Within MS0, trigonal BeCd5O6 (space group P3m1) (remark: doubtful: it includes the strain energy of another functional's geometry) is found to have a heat of formation of -1.18 eV/atom.

Within PBEsol, Rb4KNaLi2Te4 (space group I-42m) is found to have a heat of formation of -0.97 eV/atom.

Within HSE06, tetragonal AlRuNi2C (space group P4/mmm) is found to have a compression modulus of 244 GPa.

Within PBEsol, tetragonal HfZrTi2Cr2Ru2 (space group P-4m2) is found to have a lowest optical-branch frequency at the BZ center (negative for an imaginary mode) of 107.0 cm^-1.

Within rSCAN, hexagonal NbB2 is found to have a mean density of states in a window of roughly ±0.2 eV centred on EF of 0.341 states/eV per atom and an average vF of 8.388 10⁵ m/s.

Within PET-MAD-S 1.6 (machine-learned potential), AgBGeS4 (space group I-4) is found to have a heat of formation of -0.42 eV/atom.

orthorhombic GaAlPAs (space group Pmm2) (-1% (001) biaxial strain) was studied in LDA, where its cell volume per atom equals 21.1 Å³/atom.

Within HSE06, FeCo3Si2 (space group C2/m) (at 5 GPa) is found to have a calculated band gap of 0.00 eV.